Calculated properties

Crystal  Symmetry  Functional  Remark  Result
Li4BaAs2  R-3m  TASK  -  hole eff. mass (directional harmonic avg.) 0.496 m_e
YSeF  P-6m2  LDA  -  hole eff. mass (directional harmonic avg.) 0.425 m_e
Ta3Mn3Ir3Al2Tl  Imm2  HISS  -  hole eff. mass (directional harmonic avg.) 0.408 m_e; ΔH_mix relative to TaMnIrAl (F-43m) and TaMnIrTl (F-43m) 9.005 meV/atom
Na2CdSiSe4  I-42m  r²SCAN+D3(BJ)  -  hole eff. mass (directional harmonic avg.) 0.892 m_e
LiAgS  F-43m  r2SCAN  -  hole eff. mass (directional harmonic avg.) 0.260 m_e
Ba2O8IBr3  C2  SOGGA  -  hole eff. mass (directional harmonic avg.) 1.636 m_e
AlInGa2O6  Cm  rVV10  doubtful  hole eff. mass (directional harmonic avg.) 1.598 m_e
InB4N3P2  Imm2  r2SCAN  -  hole eff. mass (directional harmonic avg.) 0.449 m_e
Mo3WS12  P1  r2SCAN  -  hole eff. mass (directional harmonic avg.) 2.237 m_e
Hf4ZrS5Se5  P3m1  rVV10  doubtful: the gap is so narrow that the bands may be inverted  hole eff. mass (directional harmonic avg.) 0.268 m_e
Li4AgI5  R3m  r²SCAN+D3(BJ)  -  hole eff. mass (directional harmonic avg.) 0.780 m_e
Ca3W2O9  R-3m  r2SCAN  doubtful  hole eff. mass (directional harmonic avg.) 1.391 m_e
InSiTe3  C2/m  LDA  -  hole eff. mass (directional harmonic avg.) 0.373 m_e
Cd2GeSiAs4  I-4  TASK  -  hole eff. mass (directional harmonic avg.) 0.164 m_e
NaScTi2O6  R3  r2SCAN  doubtful  hole eff. mass (directional harmonic avg.) 2.680 m_e
ScInN2  Pmmn  TASK  -  hole eff. mass (directional harmonic avg.) 0.578 m_e